{"formula": "ruthenium monoaluminide", "sg": "Pm-3m", "case": "platinum incorporated on the ruthenium sublattice", "xc": "DFT-PBEsol", "remark": "not checked against measurements", "formation energy relative to the most stable Pt site in the extreme Ru-rich limit, where a native defect has zero formation energy [eV]": 0.00, "formation energy relative to the most stable Pt site in the extreme Al-rich limit, where a native defect has zero formation energy [eV]": 0.00, "relative formation energy of Pt (most stable site = 0) at chemical potentials midway between the two limits [eV]": 0.00}
{"formula": "titanium disilicide", "sg": "Cmcm", "case": "platinum incorporated on the silicon sublattice, Si site, Wyckoff 4c, nearest neighbor Si, dNN = 2.51 Å", "xc": "RPBE", "remark": "not checked against measurements", "formation energy relative to the most stable Pt site in the extreme Ti-rich limit, where a native defect has zero formation energy [eV]": 0.00, "formation energy relative to the most stable Pt site in the extreme Si-rich limit, where a native defect has zero formation energy [eV]": 0.00, "relative formation energy of Pt (most stable site = 0) at chemical potentials midway between the two limits [eV]": 0.00}
{"formula": "dinickel silicide", "sg": "Pnma", "case": "platinum incorporated on the nickel sublattice, Ni site, Wyckoff 4c, nearest neighbor Si, dNN = 2.32 Å", "xc": "DFT-PBEsol", "remark": "not checked against measurements", "formation energy relative to the most stable Pt site in the extreme Ni-rich limit, where a native defect has zero formation energy [eV]": 0.00, "formation energy relative to the most stable Pt site in the extreme Si-rich limit, where a native defect has zero formation energy [eV]": 0.00, "relative formation energy of Pt (most stable site = 0) at chemical potentials midway between the two limits [eV]": 0.00}
{"formula": "niobium disilicide", "sg": "P6222", "case": "platinum incorporated on the silicon sublattice", "xc": "DFT-PBEsol", "remark": "not checked against measurements", "formation energy relative to the most stable Pt site in the extreme Nb-rich limit, where a native defect has zero formation energy [eV]": 0.00, "formation energy relative to the most stable Pt site in the extreme Si-rich limit, where a native defect has zero formation energy [eV]": 3.62, "relative formation energy of Pt (most stable site = 0) at chemical potentials midway between the two limits [eV]": 0.34}
{"formula": "TaSi2", "sg": "P6222", "case": "Pt on Ta's site", "xc": "RPBE", "remark": "not checked against measurements", "formation energy relative to the most stable Pt site in the extreme Ta-rich limit, where a native defect has zero formation energy [eV]": 3.33, "formation energy relative to the most stable Pt site in the extreme Si-rich limit, where a native defect has zero formation energy [eV]": 0.00, "relative formation energy of Pt (most stable site = 0) at chemical potentials midway between the two limits [eV]": 0.52}
{"formula": "zirconium disilicide", "sg": "Cmcm", "case": "platinum incorporated on the silicon sublattice, Si site, Wyckoff 4c, nearest neighbor Si, dNN = 2.39 Å", "xc": "RPBE", "remark": "not checked against measurements", "formation energy relative to the most stable Pt site in the extreme Zr-rich limit, where a native defect has zero formation energy [eV]": 0.48, "formation energy relative to the most stable Pt site in the extreme Si-rich limit, where a native defect has zero formation energy [eV]": 1.10, "relative formation energy of Pt (most stable site = 0) at chemical potentials midway between the two limits [eV]": 0.48}
{"formula": "vanadium disilicide", "sg": "P6222", "case": "platinum incorporated on the silicon sublattice", "xc": "RPBE", "remark": "not checked against measurements", "formation energy relative to the most stable Pt site in the extreme V-rich limit, where a native defect has zero formation energy [eV]": 0.00, "formation energy relative to the most stable Pt site in the extreme Si-rich limit, where a native defect has zero formation energy [eV]": 3.56, "relative formation energy of Pt (most stable site = 0) at chemical potentials midway between the two limits [eV]": 1.13}
{"formula": "ruthenium monosilicide", "sg": "Pm-3m", "case": "platinum incorporated on the silicon sublattice", "xc": "DFT-PBEsol", "remark": "not checked against measurements", "formation energy relative to the most stable Pt site in the extreme Ru-rich limit, where a native defect has zero formation energy [eV]": 0.83, "formation energy relative to the most stable Pt site in the extreme Si-rich limit, where a native defect has zero formation energy [eV]": 3.94, "relative formation energy of Pt (most stable site = 0) at chemical potentials midway between the two limits [eV]": 2.39}
{"formula": "rhodium monosilicide", "sg": "Pnma", "case": "platinum incorporated on the silicon sublattice", "xc": "RPBE", "remark": "not checked against measurements", "formation energy relative to the most stable Pt site in the extreme Rh-rich limit, where a native defect has zero formation energy [eV]": 0.00, "formation energy relative to the most stable Pt site in the extreme Si-rich limit, where a native defect has zero formation energy [eV]": 5.26, "relative formation energy of Pt (most stable site = 0) at chemical potentials midway between the two limits [eV]": 2.42}
{"formula": "CuAl2", "sg": "I4/mcm", "case": "Pt on Cu's site", "xc": "DFT-PBEsol", "remark": "not checked against measurements", "formation energy relative to the most stable Pt site in the extreme Cu-rich limit, where a native defect has zero formation energy [eV]": 0.00, "formation energy relative to the most stable Pt site in the extreme Al-rich limit, where a native defect has zero formation energy [eV]": 0.00, "relative formation energy of Pt (most stable site = 0) at chemical potentials midway between the two limits [eV]": 0.00}